Computed values

Ba$_4$TeSeH$_4$ (Cmmm) by r²SCAN -> E$_f$ -1.3 eV per atom
BaRhSnGe$_2$ (I4mm) by BEEF-vdW -> E$_f$ -0.5 eV per atom
MgAu3B (Pm-3m) by MACE-MPA-0 (machine-learned potential) -> E$_f$ 0.0 eV per atom
Ca2Zn3SSe4 (R3m) by r²SCAN -> E$_f$ -1.2 eV per atom
NbNiSi (P4/nmm) by MACE-MPA-0 (machine-learned potential) -> E$_f$ -0.7 eV per atom
ZrNb$_2$C$_2$ (Immm) by r²SCAN -> E$_f$ -0.8 eV per atom
ScPdSi (P$\bar{6}$m2) by PET-OMAD-S (machine-learned potential) -> E$_f$ -1.0 eV per atom
HgZn$_4$SeTe$_4$ (R3m) by OFR2 (remark: doubtful: it includes the strain energy of another functional's geometry) -> E$_f$ -0.4 eV per atom